First-principles data

Task: estimate the r²SCAN shifted to the HSE06 gap result for Ru$_2$PtO$_6$ (P$\bar{3}$m1, No. 164).
Answer: ordinary refractive index at 589 nm 4.50 and RI at 589 nm (along c) 3.73

Task: estimate the r2SCAN result for Pt$_9$Zr$_2$Y (P4/mmm, No. 123).
Answer: bulk resistivity times mean free path along the axis where the product is largest 29.5 ×10⁻¹⁶ Ω m²